Formula & Space group & Case & Method & Lowest ω$_{opt}$(Γ) (< 0 if imaginary) [cm-1] \\
\hline
CuPt-ordered AsIn$_2$P & R3m & - & PBE+D3 & 44.76 \\
O$_6$Pb$_2$TiZr & P4/mmm & - & GGA-PBE & -280.5 \\
Zn4S3Se & P3m1 & - & Stillinger-Weber (force field) & 59.22 \\
SiSn & R$\bar{3}$m & (11$\bar{2}$0) plane strained biaxially by -1% & GGA-PBE & 51.17 \\
InGaP2 & P3m1 & -4.5% biaxial strain in the (0001) plane, other dimensions held & MACE-MPA-0+D3(BJ) (machine-learned potential) & 34.84 \\
PbPd$_2$ & P6$_3$/mmc & - & PET-MAD-S 1.6 (machine-learned potential) & -63.81 \\
ZnGeN2 & R3m & +1.5% shear strain between [11-20] and [1-100] & GGA-PBE & 120.2 \\
ThOs2Si2 & I4/mmm & +1.5% uniaxial strain along [001] & GGA-PBEsol & 96.76 \\